Q: What does LDA+SOC give for HfCo2Ag (space group P4/mmm)?
A: The density of states within about 0.4 eV of the Fermi level is 0.966 states/eV per atom, the largest spin moment on one atom is 0.461 μB and the largest orbital moment on one atom, in size is 0.038 μB.

Q: What does GGA-PBEsol give for LaPdMnGe2 (space group F222)?
A: The density of states within about 0.4 eV of the Fermi level is 0.579 states/eV per atom, the spin polarisation near the Fermi level is -3.62 % and the largest spin moment on one atom is 3.372 μB.

Task: estimate the HSE result for NaZn2AlS4 (space group I-42m, tetragonal).
Answer: bulk modulus 61 GPa

Q: What does r²SCAN give for Pd2Si (space group R-3m, rhombohedral)?
A: The phonon-limited resistivity at 300 K is 7.2 μΩ cm.
When Pd2Si (P-62m) is measured, the resistivity is 30 μΩ cm.

Q: What does GGA-PBEsol give for Ti4NbCo5 (space group P4/mmm, tetragonal)?
A: The net moment is 0.18 μB/atom.

Q: What does AFQMC give for ordered SiS0.5Se1.5 (space group Cm, monoclinic)?
A: The cohesive energy is 3.967 eV/atom.

Q: What does GGA-PBEsol give for Au3Ag2 (space group C2/m, monoclinic) (at 2 GPa)?
A: The density of states within about 0.2 eV of the Fermi level is 0.263 states/eV per atom.

Q: What does v2-sregTM give for SnGe8Si3 (space group Pmm2, orthorhombic) (remark: doubtful: the gap is so narrow that the bands may be inverted)?
A: The mean electron mass is 0.28 m_e.

Q: What does rVV10 give for Cu2TeBr6 (space group R-3, rhombohedral) (+2.4% uniaxial strain along [1-100])?
A: The energy relative to the unstrained cell is 1.377 meV/atom and the uniaxial stress, positive in tension is 0.620 GPa.

Q: What does GGA-PBEsol give for Ca2SeH2 (space group P-3m1, trigonal)?
A: The elastic Debye temperature is 415.6 K.

Task: estimate the PET-OMat-S (machine-learned potential) result for Cd2Mg2S3Se (space group Pmm2, orthorhombic).
Answer: volume 25.5 Å³/atom

Q: What does DFT-LDA give for stannite Cu2ZnSiTe4 (at 1.5 GPa)?
A: The calculated smallest direct gap is 0.347 eV.
When Cu2ZnSiTe4 (stannite, I-42m) at ambient pressure is measured, the band gap is 1.47 eV (300 K, direct).

Task: estimate the GGA-PBEsol result for Ag2MgSiS3Se (space group Cm, monoclinic).
Answer: shear modulus (Hill average) 17.01 GPa, Young's modulus (Hill average) 46.84 GPa, Poisson's ratio (Hill average) 0.377, longitudinal speed of sound in a polycrystal 4.528 km/s and transverse speed of sound in a polycrystal 2.011 km/s

Q: What does PET-OMAD-S (machine-learned potential) give for HfO2 (space group Pca21, orthorhombic) (-1% biaxial strain in the (100) plane)?
A: The mean lattice thermal conductivity at 300 K is 11.12 W/(m K) and the mean lattice thermal conductivity at 300 K with a single isotope of each element is 11.15 W/(m K).
Experiment gives unstrained HfO2 (phase not stated) a thermal conductivity of 1.14 W/(m K) (298 to 698 K).

Task: estimate the HSE result for Y6Ru4AgAu (space group I4/mmm, tetragonal).
Answer: energy of formation -0.55 eV/atom

Task: estimate the MS1 result for TiV2Cu (space group F-43m).
Answer: density of states within about 0.2 eV of the Fermi level 1.057 states/eV per atom and mean Fermi velocity 2.402 10⁵ m/s

Task: estimate the r²SCAN result for Ti2MoRuN2 (space group Imm2).
Answer: lattice constant a 4.170 Å, lattice constant b 4.208 Å, lattice constant c 8.085 Å, density 7.509 g/cm³, mean distance to the nearest neighbour 2.035 Å and mean distance from Ti to its 3 nearest neighbours 2.071 Å

Task: estimate the MS2 result for Sr2ScSbO6 (space group C2/m, monoclinic) (remark: doubtful: it includes the strain energy of another functional's geometry).
Answer: energy of formation -2.92 eV/atom

Q: What does HSE06+D3 give for CH4 (space group C2/c, monoclinic) (at 4 GPa) (remark: without LO-TO splitting)?
A: The top optical phonon is 3228 cm-1.

Q: What does MACE-MPA-0 (machine-learned potential) give for ordered MnS0.25Se0.75 (space group Cm, monoclinic) (remark: not the ground state)?
A: The bulk modulus is 38 GPa.

Q: What does PET-MAD-S 1.6 (machine-learned potential) give for CsZnTlF4 (space group I4mm)?
A: The lowest optical phonon at the zone centre (negative if imaginary) is 36.29 cm⁻¹.

Task: estimate the r²SCAN result for Ir2PtNi (space group I-4m2) (-0.75% biaxial strain in the (001) plane).
Answer: lattice constant a 3.758 Å, lattice constant c 7.638 Å, density 19.65 g/cm³, mean distance to the nearest neighbour 2.657 Å, shortest distance from Ni to its first shell of neighbours 2.657 Å and longest distance from Ni to its first shell of neighbours 2.679 Å

Q: What does PBEsol+DMFT give for TiTaCSe2 (space group P3m1, trigonal)?
A: The largest lasting moment of a d shell in the paramagnet is 0.070 μB, the largest instantaneous moment of a d shell is 1.525 μB and the mass enhancement of the quasiparticles is 1.035.

Q: What does HISS give for BaAgBiSe3 (space group P21/m, monoclinic) (remark: doubtful)?
A: The hole mass (harmonic mean over directions) is 0.913 m_e.